{"compound": "third transition state in the aqueous cleavage of the B-O bond of B(OH)2-OSi(OH)3 (a cluster model of borosilicate glass) by H2PO4⁻", "system": "3 further explicit waters, etchant at 1 mol/L, associative path; at this point: B-O breaks", "method": "B3LYP-D4/C-PCM", "B–O_LG distance (LG: leaving group) [Å]": 1.885, "imaginary frequency magnitude [cm⁻¹]": 160}
{"compound": "first intermediate in the aqueous cleavage of the B-O bond of B(OH)2-OSi(OH)3 (a cluster model of borosilicate glass) by H2PO4⁻", "system": "3 further explicit waters, etchant at 1 mol/L, associative path; at this point: adduct", "method": "B3LYP-D4/C-PCM", "B–O_LG distance (LG: leaving group) [Å]": 1.459}
{"compound": "the product complex of the gas-phase ligand exchange Cu(acac)2 + BH3 → CuH(acac) + BH2OC(CH3)(CHC(CH3)(O))", "system": "doublet; acac: acetylacetonate", "method": "ωB97X-D3(BJ)", "B–O distance (bond formed in the reaction) [Å]": 1.51, "bond order (Mayer) of the B–O bond formed on going from reactants to products": 1.70}
{"compound": "third transition state in the aqueous cleavage of the B-O bond of B(OH)2-OSi(OH)3 (a cluster model of borosilicate glass) by water (helped by NH4⁺)", "system": "3 further explicit waters, etchant at 1 mol/L, associative path; at this point: B-O breaks and H transfer", "method": "B3LYP-D4/C-PCM", "B–O_LG distance (LG: leaving group) [Å]": 1.617, "imaginary frequency magnitude [cm⁻¹]": 606}
{"compound": "the third transition state in the aqueous cleavage of the B-O bond of B(OH)2-OSi(OH)3 (a cluster model of borosilicate glass) by acetic acid", "system": "3 further explicit waters, etchant at 1 mol/L, associative path; at this point: B-O breaks", "method": "B3LYP-D4/C-PCM", "B–O_LG distance (LG: leaving group) [Å]": 1.949, "imaginary frequency magnitude [cm⁻¹]": 189}
{"compound": "intermediate in the aqueous cleavage of the B-O bond of [B(OH)F2-OSiH3]⁻ (a cluster model of borosilicate glass) by H3PO4", "system": "3 further explicit waters, etchant at 1 mol/L, dissociative path; at this point: with the bond broken and nothing in its place", "method": "B3LYP-D4/C-PCM", "B–O_LG distance (LG: leaving group) [Å]": 2.557}
{"compound": "the first transition state in the aqueous cleavage of the B-O bond of [B(OH)2(OOH)-OH]⁻ by H2O2 (keeping its O-O bond)", "system": "3 further explicit waters, etchant at 1 mol/L, dissociative path; at this point: B-O breaks and H transfer", "method": "B3LYP-D4/C-PCM", "B–O_LG distance (LG: leaving group) [Å]": 2.047, "imaginary frequency magnitude [cm⁻¹]": 219}
{"compound": "protonolysis reaction BBr₃(g) + HCOOH(g) → BBr₂OCHO(g) + HBr(g)", "method": "ωB97X-D3(BJ)", "B-O bond length in the first product (bond formed by the reaction) [Å]": 1.36, "Mayer bond order of the new B-O bond in the first product": 1.40, "B Hirshfeld charge (first product) [e]": 0.19, "distance between the newly bonded H and Br atoms in the second product [Å]": 1.42, "Mayer bond order between the newly bonded H and Br atoms in the second product": 0.99}
{"compound": "gaseous BOF⁺", "system": "doublet, cation of: fluorooxoboron", "method": "ωB97X-D3(BJ)", "d(B–O) [Å]": 1.316, "d(B–F) [Å]": 1.231, "F–B–O angle [deg]": 180}
{"compound": "first transition state in the aqueous cleavage of the B-O bond of B(OH)2-OSi(OH)3 (a cluster model of borosilicate glass) by HF2⁻", "system": "3 further explicit waters, etchant at 1 mol/L, associative path; at this point: B-F forms and H transfer", "method": "B3LYP-D4/C-PCM", "B–O_LG distance (LG: leaving group) [Å]": 1.396, "imaginary frequency magnitude [cm⁻¹]": 252, "length of the partially formed B-F bond [Å]": 1.982, "entering group–reaction centre–leaving group angle [deg]": 98}
{"compound": "the second transition state in the aqueous cleavage of the B-O bond of BF2-OSi(OH)3 (a cluster model of borosilicate glass) by water (helped by H3PO4)", "system": "3 further explicit waters, etchant at 1 mol/L, associative path; at this point: 2 H transfers", "method": "B3LYP-D4/C-PCM", "B–O_LG distance (LG: leaving group) [Å]": 1.526, "imaginary frequency magnitude [cm⁻¹]": 642}
{"compound": "the gas-phase protolysis BCl3 + CH3OH → BCl2OCH3 + HCl", "method": "ωB97X-D3(BJ)", "B-O bond length in the first product (bond formed by the reaction) [Å]": 1.34, "Mayer bond order of the new B-O bond in the first product": 1.47, "B Hirshfeld charge (first product) [e]": 0.21, "distance between the newly bonded H and Cl atoms in the second product [Å]": 1.28, "Mayer bond order between the newly bonded H and Cl atoms in the second product": 0.99}
{"compound": "the third transition state in the aqueous cleavage of the B-O bond of B(OH)2-OPO(OH)2 (a cluster model of borophosphosilicate glass) by water", "system": "3 further explicit waters, in pure water, associative path; at this point: B-O breaks", "method": "B3LYP-D4/C-PCM", "B–O_LG distance (LG: leaving group) [Å]": 1.880, "imaginary frequency magnitude [cm⁻¹]": 198}
{"compound": "first intermediate in the aqueous cleavage of the B-O bond of B(OH)2-OSi(OH)3 (a cluster model of borosilicate glass) by water (helped by H3PO4)", "system": "3 further explicit waters, etchant at 1 mol/L, associative path; at this point: adduct", "method": "B3LYP-D4/C-PCM", "B–O_LG distance (LG: leaving group) [Å]": 1.466}
{"compound": "first transition state in the aqueous cleavage of the B-O bond of B(OH)2-OSi(OH)3 (a cluster model of borosilicate glass) by HF with HCl", "system": "3 further explicit waters, etchant at 1 mol/L, its parts already together, associative path; at this point: B-F forms and H transfer", "method": "B3LYP-D4/C-PCM", "B–O_LG distance (LG: leaving group) [Å]": 1.395, "imaginary frequency magnitude [cm⁻¹]": 395, "length of the partially formed B-F bond [Å]": 1.855, "entering group–reaction centre–leaving group angle [deg]": 101}
{"compound": "first intermediate in the aqueous cleavage of the B-O bond of B(OH)2-OSi(OH)3 (a cluster model of borosilicate glass) by H3PO4", "system": "2 further explicit waters, etchant at 1 mol/L, associative path; at this point: adduct", "method": "B3LYP-D4/C-PCM", "B–O_LG distance (LG: leaving group) [Å]": 1.459}
{"compound": "aqueous B(OH)2-OB(OH)2", "system": "before any attack on the bond shown by the dash", "method": "B3LYP-D4/C-PCM", "B–O_LG distance (LG: leaving group) [Å]": 1.382}